Q: What does DFT (r2SCAN) give for Pd2TaHf3 (P4mm, no. 99) (using the Hf3ZrPd2 cell parameters)?
A: The product of resistivity and electron mean free path along the c direction is 33.53 10⁻¹⁶ Ω m².